| crystal | space group | case | functional | result |
|---|---|---|---|---|
| copper | Fm3̄m | pair of Ru atoms, each substituting for Cu,, 4.39 Å pair in a 108-site cell, parent sites 4.37 Å apart, 2 host atoms common to both first shells | r2SCAN meta-GGA | relaxation volume change ΔV_rel on pairing 0.0 Å3; max. displacement of a matrix atom 0.04 Å; QTAIM atomic charge q(Ru) -0.25 e; closest Ru-Cu contact 2.55 Å; offset Δr(Ru) from the lattice site 0.01 Å |
| Al | Fm-3m | Ru-N pair (Ru on Al's site and interstitial N), 108-site supercell, 3.45 Å apart, sharing 2 host neighbours, N beside 4 Al | r2SCAN meta-GGA | relaxation volume change ΔV_rel on pairing 0.8 Å3; max. displacement of a matrix atom 0.16 Å; QTAIM atomic charge q(Ru) -3.36 e; closest Ru-Al contact 2.70 Å; offset Δr(Ru) from the lattice site 0.09 Å; QTAIM atomic charge q(N) -2.47 e |